| formula | space group | system | functional | closest separation of the Au atom pair [Å] |
|---|---|---|---|---|
| Ag11AuSn4 intermetallic | Pm | close pair | DFT (r2SCAN) | 3.114 |